Computed values

Ti5VC4 in C2/m, Ga as a dilute alloying solute by r2SCAN meta-GGA => enthalpy of solution of Ga substituting for C 1.53 eV, enthalpy of solution of Ga substituting for C at the solubility limit 2.70 eV, Ga_C defect relaxation volume ΔV_rel 11.7 Å3